With r2SCAN, we obtain for intermetallic Sc4Zr2Ru2Al [Immm] a crystallographic density Dx of 5.27 g/cm³, an energy relative to competing phases of 96 meV per atom, a cohesive energy of 5.23 eV/atom and a DOS(EF) of 1.04 per eV per atom. With HSE06, we obtain for CrSCl [I41md] a calculated Eg^dir of 2.77 eV. Calculations on K2TcO4 [I4/mmm] with HSE06 yield a calculated Eg^dir of 1.41 eV and a crystallographic density Dx of 3.93 g/cm³. Calculations on the manganese gallium chloride MnGa2Cl8 [C2/m] with r2SCAN+U+rVV10 yield a volume per atom of 25.9 Å3/atom. With r2SCAN, we obtain for the strontium copper iridium oxide Sr2CuIrO6 [I4/m] a largest site-resolved magnetic moment of 1.12 Bohr magnetons and an absolute value of the spin polarization at EF of 0.0 %. With r2SCAN, we obtain for NaB2CO5 [P1] a volume per atom of 14.3 Å3/atom. Calculations on the calcium manganese tin oxide Ca4Mn3SnO12 [P21/c] with r2SCAN+U yield a formation energy of -2.54 eV/atom. Calculations on intermetallic PrHg [Pm-3m] with PBE (remark: 4f moments left out) yield a magnetic moment of 0.21 μ_B/atom. Calculations on the actinium thorium tin selenide Ac2ThSnSe3 [Cc] with r2SCAN+rVV10 yield a crystallographic density Dx of 8.40 g/cm³, an energy relative to competing phases of 103 meV per atom and a cohesive energy of 5.45 eV/atom. Calculations on the magnesium manganese tungsten oxide Mg2MnWO6 [R3] with r2SCAN+U yield a volume per atom of 10.9 Å3/atom. With r2SCAN, we obtain for BaRuOsO6 [P-6c2] a calculated Eg^dir of 0.43 eV. With PBE, we obtain for the lanthanum chromium nitride LaCrN2 [P4/nmm] a formation energy of -0.88 eV/atom.